Calculations on thermal ALD of Ni on Ni(111) from Ni(tmeda)Cl2, then O2, then CH3OH (doses: 10 Pa for 2 s then 100 Pa for 10 s then 100 Pa for 10 s, with 5 s purges, tmeda: tetramethylethylenediamine) with a mean-field microkinetic model on RPBE//rev-vdW-DF2 (worse than guessing on published processes) (remark: this model missed its lab check; the model has no sink for the precursor's carbon, so any that stays limits growth; the precursor may be bound too weakly, as this method favours another spin; no growth of Ni; that may be false, as this functional puts deposition too far uphill) yield a net growth per cycle (GPC) of Ni at 400 °C of 0.00 atoms/nm².

With a mean-field microkinetic model on optB88-vdW//rev-vdW-DF2 (worse than guessing on published processes), we obtain for thermal ALD of NiSi on Ni/Si-terminated NiSi(010) (axes b < a < c) from Ni(Me-amd)2, then SiH3CH3 (doses: 10 Pa for 2 s then 100 Pa for 10 s, with 5 s purges, Me-amd: N,N'-dimethylacetamidinate) (remark: this model missed its lab check; growth from the precursor alone may be false; the precursor already loosens a ligand as it lands; the model has no sink for the precursor's carbon, so any that stays limits growth; saturation is unsure, as dense layers rebuild the surface; unlimited, CVD-like growth from an endless supply of gas, with solid C favoured) a net growth per cycle (GPC) of Ni at 200 °C of 2.0 atoms/nm² and a net growth per cycle (GPC) of Si at 200 °C of 2.1 atoms/nm².